{"compound": "TlPb6S7", "space_group": "#148", "method": "isotropic Eliashberg theory in r2SCAN", "isotropic Eliashberg T_c [K]": 6.3}